[SG4] BeCd2O3 [Cmc21]: mean electron mass = 0.21 electron masses
[DFT-r2SCAN] ordered Zn0.75Hg0.25S [P63mc]: mean electron mass = 0.17 electron masses
[TASK] Sn2Pt2SSe7 [Cm], freestanding sheet, 2L: mean electron mass = 0.66 electron masses
[GLLB-SC] BeZn2TeSe2 [Cm]: mean electron mass = 0.15 electron masses
[LAK] wakefieldite (YVO4): mean electron mass = 1.17 electron masses
[DFT (LDA)] CaY2Se4 [Imma]: mean electron mass = 0.38 electron masses
[WC] YSc2InN4 [C2/m]: mean electron mass = 0.43 electron masses
[DFT-PBEsol] Rb2NiBr5 [I4mm]: mean electron mass = 1.32 electron masses
[DFT-PBEsol] Ba4Sr2N3H3 [C2/m] (remark: doubtful): mean electron mass = 0.53 electron masses
[DFT-r2SCAN] Cs4Ba2Cl4IBr3 [Amm2]: mean electron mass = 0.41 electron masses
[optB88-vdW] HfSe2 [C2/m] (remark: doubtful): mean electron mass = 0.41 electron masses
[LAK] CdAl4As4Se [R3m]: mean electron mass = 0.36 electron masses
[DFT-r2SCAN] SrY2Te4 [Cmcm]: mean electron mass = 0.47 electron masses
[DFT-r2SCAN] AuRhO2 [P63/mmc]: mean electron mass = 0.55 electron masses
[DFT-PBEsol] Ba4As2S [Fd-3m]: mean electron mass = 0.38 electron masses
[DFT (LDA)] Sr2CaV2O8 [Cm] (remark: doubtful): mean electron mass = 1.89 electron masses
[HSE06+D3(BJ)] Re2SSeTe2 [P-1]: mean electron mass = 1.37 electron masses
[r2SCAN+D3(BJ)] CaSb2F12 [C2], freestanding sheet, 2L: mean electron mass = 0.92 electron masses
[r2SCAN+rVV10] Ge2SnCl8 [C2/m] (remark: doubtful): mean electron mass = 0.83 electron masses
[rVV10] Hf3PtS8 [P2/m], freestanding sheet, 2L: mean electron mass = 0.59 electron masses
[GLLB-SC] ZrS3 [P21/m]: mean electron mass = 0.80 electron masses
[r2SCAN+SOC] YWN3 [C2/m]: mean electron mass = 0.47 electron masses
[DFT-PBEsol] Cs2Pb2IBr5 [Cm]: mean electron mass = 0.59 electron masses
[DFT-r2SCAN] Cd2AlIn3O8 [R-3m]: mean electron mass = 0.23 electron masses
[DFT-PBEsol] CaAlAsO [P63mc] (remark: doubtful): mean electron mass = 0.31 electron masses
[r2SCAN+D3(BJ)] Mg2Al2S2Se3 [P-3m1]: mean electron mass = 0.39 electron masses
[r2SCAN+rVV10] NiCl2 [P63mc] (remark: doubtful): mean electron mass = 1.46 electron masses
[DFT-r2SCAN] TiMn2O6 [P-31m] (remark: not the ground state): mean electron mass = 0.89 electron masses
[rVV10] Zr2Sn2S7Se [Pm], sheet, 2 layers (remark: doubtful: the gap is so narrow that the bands may be inverted): mean electron mass = 0.82 electron masses
[DFT-HSE06] InSiTeS2, freestanding sheet: mean electron mass = 0.52 electron masses
[DFT-r2SCAN] MgHgZn2Te4 [P3m1]: mean electron mass = 0.10 electron masses
[r2SCAN+D3(BJ)] ordered Sc2Se1.5S1.5 [C2/m] (remark: doubtful): mean electron mass = 0.77 electron masses